[strained cells' levels (r²SCAN, without spin-orbit coupling)] CsGaP2 (P21), temperature: 900, bands: hse06, carriers: holes, doping: 19: holes' deformation potential = 1.7 eV
[r²SCAN] Nb2Ni3RhZn2 (Pn-3m): bulk modulus = 201 GPa
[r²SCAN+rVV10] PdBi (Cmcm): net moment = 0.0 μB per atom
[r²SCAN, harmonic] NaTl2BiF6 (C2/c), element: F: root-mean-square displacement of F along one axis at 298 K by r2SCAN = 0.173 Å
[Boltzmann transport with scattering in proportion to the density of states (r²SCAN's bands fitted to HSE06's, with spin-orbit coupling)] Ag2AuGe2Si3P6 (I-42m), temperature: 900, bands: hse06: Seebeck coefficient without doping at 900 K, with scattering in proportion to the density of states = -352 μV/K
[r²SCAN] Sr3GeN2 (P4/mbm), (100) surface: surface energy = 0.7 J/m²
[r²SCAN+rVV10] Tb2OBr3 (C2/m), (20-1) surface: surface energy = 0.1 J/m²
[r²SCAN] Cs3KHf2O6 (Pmc21): density = 5.97 g/cm³, energy above competing phases = 16 meV/atom, cohesive energy = 5.42 eV/atom